BLYP gives a (100) slab of AuCuIn intermetallic (I4mm, no. 107) (8.5 Å thick film) a work function of 4.04 eV.
r2SCAN predicts that a (010) slab of Fe2Pt3 intermetallic (Fdd2, no. 43) (12.9 Å thick film) (remark: doubtful: the cells may differ in a second way, such as a distortion that only some of them made, so their differences needn't come from the stated change) has a work function of 4.55 eV.
HSE06 gives a (100) slab of Ru3RhAl4 intermetallic (I4/mmm, no. 139) (10.5 Å thick film) a work function of 4.82 eV.
HSE06 gives a (0001)-cut slab of Zr2CuZn6 intermetallic (approximately 11 Å thick, indexed in the ordered unit cell, with Hg on the outermost Zn sites) a work function of 4.51 eV.
HSE06 gives a (100) slab of Pd3Te2 (palladium telluride) (Cmcm, no. 63) (3.9 Å thick film) a work function of 4.75 eV.
HSE06+D3(BJ) gives an ultrathin sheet of HfSbSe4 (C2/m, no. 12) (1L nanosheet) (remark: doubtful) a work function of 5.72 eV.
HSE12s predicts that a (11-20) slab of Sc4Au2CuGa intermetallic (R-3m, no. 166) (11.7 Å thick film) has a work function of 3.82 eV.
HSE06 predicts that a (110) slab of Sr2Ca2In2N (strontium calcium indium nitride) (I4_1/amd, no. 141) (9.1 Å thick film) has a work function of 2.52 eV.
PBEsol predicts that a (110) slab of HfZr2NbN4 (hafnium zirconium niobium nitride) (P4/mmm, no. 123) (6.7 Å thick film) has a work function of 2.47 eV.
HSE06 predicts that a (100) slab of Ru2CoNiAl4 intermetallic (I4/mmm, no. 139) (6.2 Å thick film) has a work function of 4.75 eV.
HSE06 gives a (110) slab of VRuGa intermetallic (I4mm, no. 107) (10.6 Å thick film) a work function of 4.77 eV.
vdW-DF-C09 gives the (10-11) surface of SrLa2 (P-3m1) (12.4 Å film) a work function of 1.69 eV.
HSE06 predicts that a (100) slab of NbNi2Al5 intermetallic (I4/mmm, no. 139) (5.9 Å thick film) has a work function of 4.51 eV.
PBEsol predicts that a (10-11) slab of ZrFe6Ge6 (zirconium iron germanide) (P6/mmm, no. 191) (7.6 Å thick film) (remark: not the ground state) has a work function of 4.64 eV.
r2SCAN gives a (100)-cut slab of SrMg2Ir2 intermetallic (approximately 11 Å thick, indexed in the ordered unit cell, with Ru on the outermost Ir sites) a work function of 3.67 eV.
HSE12s predicts that a (11-20) slab of Sc3Zn2Ga intermetallic (P-3m1, no. 164) (4.7 Å thick film) has a work function of 3.73 eV.
HSE06 gives a (101) slab of KRh2As2 (potassium rhodium arsenide) (I4/mmm, no. 139) (11.4 Å thick film) a work function of 4.33 eV.
PBEsol predicts that a (0001) slab of Co2Sn3 intermetallic (P6_3/mmc, no. 194) (18.9 Å thick film) has a work function of 4.23 eV.
r2SCAN predicts that a (001) slab of Fe3Co2 intermetallic (I4/mmm, no. 139) (21.1 Å thick film) has a work function of 3.85 eV.
AM05 predicts that a (010) slab of YSc5S6 (yttrium scandium sulfide) (C2/m, no. 12) (16.5 Å thick film) has a work function of 2.69 eV.
r2SCAN+SOC gives a (110) slab of LaScGa2 intermetallic (Fm-3m, no. 225) (12.5 Å thick film) a work function of 3.52 eV.
HISS predicts that a (100) slab of MnCo5Ga2 intermetallic (I4/mmm, no. 139) (10.0 Å thick film) (remark: doubtful) has a work function of 4.40 eV.
BEEF-vdW gives the (11-20) surface of Hf2S (P63/mmc) (5.0 Å film) a work function of 3.74 eV.
HISS predicts that a (110) slab of ScAu2Si (scandium gold silicide) (Cmcm, no. 63) (11.1 Å thick film) has a work function of 4.83 eV.